Task: estimate the r2SCAN+rVV10 result for a surface Ir atom (bonded to 9 Ir, and to F of the adsorbate; 1.2 Å below the adsorbate-free surface's top heavy atom; one of 2 alike) beside intact adsorbed TaF5 on Ir(111)-(2×2)-O (θ = 1/4, fcc sites) (coverage 0.98 × 10¹⁴ cm⁻²) (remark: a bond of the surface opens).
Answer: smallest bonded Ir–Ir distance 2.66 Å, max. Ir-Ir bond distance 2.75 Å and d(Ir–F_ads) 2.09 Å